Compound & System & Functional & Remark & Result \\
\hline
aqueous oxidation of the Si-Si bond of SiH2(OH)-SiH2BH3⁻ (a cluster model of boron-doped silicon) by HO2⁻ & 3 extra explicit H2O, [etchant] = 1 M, multistep oxidation pathway & r²SCAN-D4/SMD//B3LYP-D4 & this method missed its lab check; continuum solvation is poor at so high a charge & Gibbs energy barrier at 25 °C (largest rise from the reactants or any minimum reached first) 32.3 kJ/mol; log10 of the Eyring rate per bond in s⁻¹ (25 °C, 1 mol/L of etchant) 7.1 \\
aqueous cleavage of the Si-F bond of Si(OH)3-F by water (helped by NH4⁺) & 3 added explicit waters, c(etchant) = 1 mol/L, along the associative path & r²SCAN-D4/SMD//B3LYP-D4 & this method missed its lab check & Gibbs energy barrier at 25 °C (largest rise from the reactants or any minimum reached first) 63.5 kJ/mol; log10 of the Eyring rate per bond in s⁻¹ (25 °C, 1 mol/L of etchant) 1.7 \\
the aqueous cleavage of the Ge-Si bond of GeH(GeH3)2-SiH3 (a cluster model of SiGe) by HF2⁻ & 3 further explicit waters, etchant at 1 mol/L, direct path with no adduct & ωB97M-V/C-PCM//B3LYP-D4 & this method missed its lab check; ωB97M-V's barriers for Ge and SiGe are far above those from measured etch rates & Gibbs energy barrier at 25 °C (largest rise from the reactants or any minimum reached first) 182.0 kJ/mol; log10 of the Eyring rate per bond in s⁻¹ (25 °C, 1 mol/L of etchant) -19.1 \\
Ti–O bond cleavage in TiF$_{3}$-OTi(OH)$_{3}$ (a cluster model of TiO$_{2}$) by H$_{3}$PO$_{4}$ in aqueous solution & extra explicit waters: 3, etchant: 1 M, path: new group binds to the metal first & ωB97M-V/SMD//B3LYP-D4 & this method missed its lab check; the metal has fewer neighbors than in many solids, so may react far more easily than its film; the metal may hold too few waters; ωB97M-V's barriers on metals are below measured ones; forms with a further bridge, which can be much lower, were left out & Gibbs energy barrier at 25 °C (largest rise from the reactants or any minimum reached first) 37.3 kJ/mol; log10 of the Eyring rate per bond in s⁻¹ (25 °C, 1 mol/L of etchant) 6.3 \\
aqueous reaction between the OH⁻ anion and SiF$_{3}$-CH$_{2}$SiH$_{3}$ (a cluster analogue of SiC or SiCO) that breaks the Si–C linkage & 3 added explicit waters, c(etchant) = 1 mol/L, along the associative path & PBE0-D3(BJ)/SMD//B3LYP-D4 & this method missed its lab check & Gibbs energy barrier at 25 °C (largest rise from the reactants or any minimum reached first) 133.3 kJ/mol; log10 of the Eyring rate per bond in s⁻¹ (25 °C, 1 mol/L of etchant) -10.6 \\
Hf-N scission by HF at an oxidized Hf nitride surface (aqueous, cluster model Hf(OH)$_{3}$-NH$_{2}$) & extra explicit waters: 3, etchant: 1 M, path: new group binds to the metal first & r²SCAN-D4/SMD//B3LYP-D4 & this method missed its lab check; the metal has fewer neighbors than in many solids, so may react far more easily than its film; the metal may hold too few waters; ωB97M-V's barriers on metals are below measured ones & Gibbs energy barrier at 25 °C (largest rise from the reactants or any minimum reached first) 54.6 kJ/mol; log10 of the Eyring rate per bond in s⁻¹ (25 °C, 1 mol/L of etchant) 3.2 \\
aqueous cleavage of the In-O bond of In(OH)2(H2O)-OSn(OH)3 (a cluster model of an oxide of In, Ga, Zn or Sn, such as IGZO or ITO) by water & hydrolysis in pure water, 3 additional explicit water molecules & PBE0-D3(BJ)/SMD//B3LYP-D4 & this method missed its lab check; the metal has fewer neighbors than in many solids, so may react far more easily than its film; the metal may hold too few waters; ωB97M-V's barriers on metals are below measured ones; forms with a further bridge, which can be much lower, were left out & Gibbs energy barrier at 25 °C (largest rise from the reactants or any minimum reached first) 29.6 kJ/mol; log10 of the Eyring rate per bond in s⁻¹ (25 °C, in pure water) 7.6 \\
the aqueous cleavage of the Si-N bond of Si(NH2)2(OH)-NHSiH3 (a cluster model of silicon nitride) by HF with H3O⁺ & 3 further explicit waters, etchant at 1 mol/L, its parts already together, a second alternative to the lowest path found, associative path & DLPNO-CCSD(T)/CBS//B3LYP-D4 plus ωB97M-V/SMD solvation & this method missed its lab check; ωB97M-V's Si-N barriers are far below those from measured etch rates & Gibbs energy barrier at 25 °C (largest rise from the reactants or any minimum reached first) 45.2 kJ/mol \\
aqueous cleavage of the Si-N bond of Si(NHSiH3)2(OH)-NHSiH3 (a cluster model of silicon nitride) by water (helped by NH4⁺) & 3 added explicit waters, c(etchant) = 1 mol/L, along the associative path & PBE0-D3(BJ)/SMD//B3LYP-D4 & this method missed its lab check; ωB97M-V's Si-N barriers are far below those from measured etch rates & Gibbs energy barrier at 25 °C (largest rise from the reactants or any minimum reached first) 89.2 kJ/mol; log10 of the Eyring rate per bond in s⁻¹ (25 °C, 1 mol/L of etchant) -2.8 \\
the aqueous cleavage of the Ge-Ge bond of Ge(SiH3)2(OH)-GeH3 (a cluster model of SiGe) by HF & 3 further explicit waters, etchant at 1 mol/L, direct path with no adduct & r²SCAN-D4/SMD//B3LYP-D4 & this method missed its lab check; ωB97M-V's barriers for Ge and SiGe are far above those from measured etch rates & Gibbs energy barrier at 25 °C (largest rise from the reactants or any minimum reached first) 131.8 kJ/mol; log10 of the Eyring rate per bond in s⁻¹ (25 °C, 1 mol/L of etchant) -10.3 \\
the aqueous cleavage of the Si-O bond of Si(OH)2F-OSiH3 (a cluster model of SiO2) by HO2⁻ (keeping its O-O bond) & 3 further explicit waters, etchant at 1 mol/L, associative path & ωB97M-V/SMD//B3LYP-D4 & this method missed its lab check & Gibbs energy barrier at 25 °C (largest rise from the reactants or any minimum reached first) 66.1 kJ/mol; log10 of the Eyring rate per bond in s⁻¹ (25 °C, 1 mol/L of etchant) 1.2; log10 of the second-order Eyring rate constant per bond in L mol⁻¹ s⁻¹ (25 °C, dilute limit) 5.9 \\
Zr-N scission by HF$_{2}$⁻ at an oxidized Zr nitride surface (aqueous, cluster model ZrF$_{3}$-NHZr(OH)$_{3}$) & extra explicit waters: 3, etchant: 1 M, path: new group binds to the metal first & LC-ωPBE-D3(BJ)/SMD//B3LYP-D4 & this method missed its lab check; another path, with a much lower barrier, may be taken instead; the metal has fewer neighbors than in many solids, so may react far more easily than its film; the metal may hold too few waters; ωB97M-V's barriers on metals are below measured ones; forms with a further bridge, which can be much lower, were left out & Gibbs energy barrier at 25 °C (largest rise from the reactants or any minimum reached first) 84.2 kJ/mol; log10 of the Eyring rate per bond in s⁻¹ (25 °C, 1 mol/L of etchant) -2.0 \\
aqueous cleavage of the Si-O bond of Si(OH)3-OSiH3 (a cluster model of SiO2) by water (helped by NH4⁺) & 3 added explicit waters, c(etchant) = 1 mol/L, along the associative path & ωB97M-V/C-PCM//B3LYP-D4 & this method missed its lab check & Gibbs energy barrier at 25 °C (largest rise from the reactants or any minimum reached first) 97.0 kJ/mol; log10 of the Eyring rate per bond in s⁻¹ (25 °C, 1 mol/L of etchant) -4.2 \\
H$_{2}$PO$_{4}$⁻-assisted reaction Si(OSiH$_{3}$)$_{2}$F-OSiH$_{3}$ + H2O (aq, Si-O cleavage, SiO$_{2}$ cluster model) & 3 added explicit waters, c(etchant) = 1 mol/L, along the associative path & PBE0-D3(BJ)/SMD//B3LYP-D4 & this method missed its lab check & Gibbs energy barrier at 25 °C (largest rise from the reactants or any minimum reached first) 55.8 kJ/mol; log10 of the Eyring rate per bond in s⁻¹ (25 °C, 1 mol/L of etchant) 3.0 \\
the aqueous cleavage of the Si-Si bond of Si(OH)3-SiH3 (a cluster model of silicon) by water (helped by HF) & 3 further explicit waters, etchant at 1 mol/L, an alternative to the lowest path found, associative path & PBE0-D3(BJ)/SMD//B3LYP-D4 & this method missed its lab check; a structure keeps a stray imaginary mode & Gibbs energy barrier at 25 °C (largest rise from the reactants or any minimum reached first) 107.0 kJ/mol \\
the aqueous cleavage of the Si-H bond of SiF3-H by HF2⁻ & 3 further explicit waters, etchant at 1 mol/L, an alternative to the lowest path found, associative path & LC-ωPBE-D3(BJ)/SMD//B3LYP-D4 & this method missed its lab check; rough, as a constrained structure stands in for a saddle & Gibbs energy barrier at 25 °C (largest rise from the reactants or any minimum reached first) 32.9 kJ/mol \\